## TaNbC [P31m]
PBEsol results
volume: 13.7 Å³ per atom

## Th2SiGeO8 [I-4m2]
revTPSS results
volume: 14.0 Å³ per atom